DFT results

Ir2SbAsSe2 (space group P21, No. 4), under uniaxial strain of -1.5% in the [001] direction / r2SCAN meta-GGA / ΔE vs. the undeformed cell 3.942 meV/atom / uniaxial tensile stress (negative in compression) -4.489 GPa